Simulation summary

InScSb2Te6, 2D slab by HSEsol → calculated smallest direct gap 1.288 eV